{"formula": "Ir2ZrIn", "sg": "Pmmm, #47", "xc": "r²SCAN", "volume [Å³/atom]": 17.2}
{"formula": "CaRhZnGe2", "sg": "I-4m2", "xc": "r²SCAN", "volume [Å³/atom]": 18.1}